Calculated properties

compound & symmetry & functional & density [g/cm³] & energy above competing phases [meV/atom] & cohesive energy [eV/atom] & states at Fermi level [per eV per atom] \\
\hline
Sc2RhAu2 & I4/mmm & r²SCAN & 10.99 & 66 & 4.96 & 0.49 \\